First-principles data

- double perovskite Ba2MgMoO6, missing Mo atom: r2SCAN with HSE06 band edges unpaired electron count at charge -2 0.00, unpaired electron count at charge -5 1, unpaired electron count at charge -6 0.00
- diamond-cubic germanium, F interstitial neighboring a substitutional Sn atom: HSE06 hybrid DFT association energy for Fermi level at the valence band maximum (isolated defects minus complex) -0.02 eV, association energy for Fermi level in the middle of the gap (isolated defects minus complex) 0.09 eV, association energy for Fermi level at the conduction band minimum (isolated defects minus complex) 0.09 eV, association energy for neutral pair from neutral constituents (isolated defects minus complex) 0.09 eV
- IGZO in P2/m, monoclinic, N incorporated on the O sublattice neighboring F incorporated on the O sublattice, ordered alloy: HSE06 hybrid DFT (+3/+1) CTL above the VBM 0.49 eV, (+3/+1) CTL below the CBM 2.49 eV, (+1/0) CTL above the VBM 1.54 eV, (+1/0) CTL below the CBM 1.44 eV
- Ba8Al10O5(BO3)12 in P-1, triclinic, K incorporated on the Ba sublattice, 2i site at (0.28, 0.45, 0.86): r2SCAN with HSE06 band edges (remark: further charges may be stable) PL FWHM (300 K, electron capture, initial charge 0) 0.92 eV
- (010) β-rhenium tetrachloride surface in P2/c, monoclinic, outermost layer 2 Cl, subsurface 2 Cl: r2SCAN+rVV10 out-of-plane displacement of outer chlorine atoms (positive away from the slab centre) 0.06 Å
- indium monotelluride-II: r2SCAN+rVV10 N(E_F) including spin-orbit coupling 0.45 per eV per atom
- (102) SrCuTeF surface in P4/nmm, tetragonal, outermost layer CuF, subsurface Te: r2SCAN meta-GGA occupied surface-state energy relative to the VBM 0.35 eV, energy separation of unfilled surface states below the conduction-band bottom 0.17 eV, mean in-plane tensile surface stress 0.7 N/m
- (101) Mg4Rh3Cu surface in I4/mmm, tetragonal, outermost layer a half-occupied layer of Cu, subsurface Mg: r2SCAN meta-GGA work function 4.0 eV
- wurtzite gallium nitride in P6_3mc, hexagonal, missing Ga atom neighboring S incorporated on the N sublattice: HSE06 hybrid DFT (remark: S_N–v_Ga can rearrange into a lower defect) total magnetisation (charge state 0) 2 Bohr magnetons, total magnetisation (charge state -1) 1 Bohr magnetons, total magnetisation (charge state -2) 0 Bohr magnetons
- (100) Dy3InS6 surface in Pnnm, orthorhombic, outermost layer S, subsurface a half-occupied layer of Dy, DyS and 2 S, from the bulk band edges: r2SCAN meta-GGA (remark: 4f levels left out) E_vac − E_CBM 4.5 eV
- monoclinic HfO2 in P21/c, Mg on Hf's site next to Sr on Hf's site: r2SCAN meta-GGA (remark: the host may rearrange around Mg_Hf–Sr_Hf(-2)) association energy for (Mg_Hf–Sr_Hf)′′ from Mg_Hf^{×} + Sr_Hf′′ (isolated defects minus complex) 1.38 eV
- (201) potassium hexabromoselenate surface in P4/mnc, tetragonal, outermost layer a half-occupied layer of Br, subsurface a half-occupied layer of Br, a half-occupied layer of K2Br2, a half-occupied layer of Br, Se, a half-occupied layer of Br and K2Br2, from the bulk band edges: r2SCAN+rVV10 E_vac − E_CBM 4.7 eV